With r2SCAN, we obtain for AuTl2 (I4/mcm) an EFG Vzz (Tl) of -6.85 ×10²¹ V/m² and an EFG asymmetry parameter η at the Tl site of 0.22.
Calculations on CaNi3B2 (P6_422) with r2SCAN yield an EFG Vzz (Ca) of 7.09 ×10²¹ V/m², an EFG asymmetry parameter η at the Ca site of 0.03, a Ca quadrupolar coupling constant CQ (absolute value) of 7.00 MHz, a frequency of the uppermost Ca NQR line of 1.50 MHz, an EFG Vzz (B) of -0.59 ×10²¹ V/m² and an EFG asymmetry parameter η at the B site of 0.27.
With r2SCAN, we obtain for Er2ZnS4 (Pnma) an EFG Vzz (Zn) of -1.48 ×10²¹ V/m², an EFG asymmetry parameter η at the Zn site of 0.77, a Zn quadrupolar coupling constant CQ (absolute value) of 4.36 MHz and a frequency of the uppermost Zn NQR line of 1.20 MHz.
With r2SCAN, we obtain for TiFe5Co6 (Cmmm) an EFG Vzz (Ti) of -0.52 ×10²¹ V/m², an EFG asymmetry parameter η at the Ti site of 0.42, a Ti quadrupolar coupling constant CQ (absolute value) of 3.11 MHz and a frequency of the uppermost Ti NQR line of 0.654 MHz.
With r2SCAN, we obtain for elpasolite Rb2NaGdF6 an EFG Vzz (Rb) of 0.00 ×10²¹ V/m², an EFG Vzz (Na) of 0.00 ×10²¹ V/m², an EFG Vzz (Gd) of 0.00 ×10²¹ V/m², an EFG Vzz (F) of 0.029 ×10²¹ V/m² and an EFG asymmetry parameter η at the F site of 0.00.
With r2SCAN, we obtain for Ta4SiC2 (Cmcm) an EFG Vzz (Si) of 1.93 ×10²¹ V/m², an EFG asymmetry parameter η at the Si site of 0.70, an EFG Vzz (C) of -0.95 ×10²¹ V/m² and an EFG asymmetry parameter η at the C site of 0.24.
Calculations on Ni3Zn2 (R-3m) with r2SCAN yield an EFG Vzz (Zn) of 1.84 ×10²¹ V/m², an EFG asymmetry parameter η at the Zn site of 0.00, a Zn quadrupolar coupling constant CQ (absolute value) of 5.43 MHz and a frequency of the uppermost Zn NQR line of 1.63 MHz.
Calculations on La2CoCuGa (P2_1/m) with r2SCAN yield an EFG Vzz (Co) of -3.84 ×10²¹ V/m², an EFG asymmetry parameter η at the Co site of 0.54, a Co quadrupolar coupling constant CQ (absolute value) of 39.0 MHz, a frequency of the uppermost Co NQR line of 8.09 MHz, an EFG Vzz (Cu) of 3.02 ×10²¹ V/m² and an EFG asymmetry parameter η at the Cu site of 0.82.
Calculations on La4IrIn (C2/c) with r2SCAN yield an EFG Vzz (In) of 7.23 ×10²¹ V/m², an EFG asymmetry parameter η at the In site of 0.98, an In quadrupolar coupling constant CQ (absolute value) of 135 MHz and a frequency of the uppermost In NQR line of 20.6 MHz.
Calculations on NiCu6Zn5 (Immm) with r2SCAN yield an EFG Vzz (Ni) of -1.99 ×10²¹ V/m², an EFG asymmetry parameter η at the Ni site of 0.61, a Ni quadrupolar coupling constant CQ (absolute value) of 7.80 MHz and a frequency of the uppermost Ni NQR line of 4.13 MHz.
Calculations on EuZn13 (Fm-3c) with r2SCAN yield an EFG Vzz (Eu) of 0.00 ×10²¹ V/m².
Calculations on Mg7SBr12 (R-3) with r²SCAN+rVV10 yield an EFG Vzz (S) of -0.51 ×10²¹ V/m², an EFG asymmetry parameter η at the S site of 0.00, a S quadrupolar coupling constant CQ (absolute value) of 0.858 MHz and a frequency of the uppermost S NQR line of 0.429 MHz.
With r²SCAN+rVV10, we obtain for Nb4MoS10 (R3m) an EFG Vzz (Mo) of -8.73 ×10²¹ V/m², an EFG asymmetry parameter η at the Mo site of 0.00, a Mo quadrupolar coupling constant CQ (absolute value) of 4.65 MHz and a frequency of the uppermost Mo NQR line of 1.39 MHz.
Calculations on Zr3TaZn8 (R3m) with r2SCAN yield an EFG Vzz (Ta) of 8.18 ×10²¹ V/m², an EFG asymmetry parameter η at the Ta site of 0.00, a Ta quadrupolar coupling constant CQ (absolute value) of 627 MHz and a frequency of the uppermost Ta NQR line of 134 MHz.
Calculations on CaLa2Au6 (P6/mmm) with r2SCAN yield an EFG Vzz (Ca) of 0.31 ×10²¹ V/m², an EFG asymmetry parameter η at the Ca site of 0.00, a Ca quadrupolar coupling constant CQ (absolute value) of 0.309 MHz, a frequency of the uppermost Ca NQR line of 0.066 MHz, an EFG Vzz (La) of 3.08 ×10²¹ V/m² and an EFG asymmetry parameter η at the La site of 0.00.
Calculations on YZrIr (P-62m) with r2SCAN yield an EFG Vzz (Y) of 3.19 ×10²¹ V/m², an EFG asymmetry parameter η at the Y site of 0.26, an EFG Vzz (Zr) of -2.52 ×10²¹ V/m², an EFG asymmetry parameter η at the Zr site of 0.89, a Zr quadrupolar coupling constant CQ (absolute value) of 10.7 MHz and a frequency of the uppermost Zr NQR line of 2.89 MHz.